First-principles data

formula	space group	method	result
Pd7InGe2	I4/mmm	DFT-r2SCAN	mean Bader charge (Pd) -0.26 e; mean Bader charge (In) 0.82 e; mean Bader charge (Ge) 0.51 e
K4SnSiS6	#1	r²SCAN+rVV10	mean Bader charge (K) 0.83 e; mean Bader charge (Sn) 1.55 e; mean Bader charge (Si) 2.66 e; mean Bader charge (S) -1.26 e
BaSm2CuO5	Pnma	r²SCAN+U	mean Bader charge (Ba) 1.55 e; mean Bader charge (Sm) 2.13 e; mean Bader charge (Cu) 1.07 e; mean Bader charge (O) -1.38 e
CaPdO3	#74	DFT-r2SCAN	mean Bader charge (Ca) 1.61 e; mean Bader charge (Pd) 1.48 e; mean Bader charge (O) -1.03 e
SrRhGa4Ge2	#123	DFT-r2SCAN	mean Bader charge (Sr) 1.38 e; mean Bader charge (Rh) -1.06 e; mean Bader charge (Ga) 0.33 e; mean Bader charge (Ge) -0.81 e
RbNbO(AsO4)Cl	P4/nmm	DFT-r2SCAN	mean Bader charge (Rb) 0.90 e; mean Bader charge (Nb) 2.82 e; mean Bader charge (As) 2.89 e; mean Bader charge (O) -1.17 e; mean Bader charge (Cl) -0.78 e
VRe	#221	DFT-r2SCAN	mean Bader charge (V) 1.06 e; mean Bader charge (Re) -1.06 e
Sc2HfS5	#63	DFT-r2SCAN	mean Bader charge (Sc) 1.88 e; mean Bader charge (Hf) 2.27 e; mean Bader charge (S) -1.21 e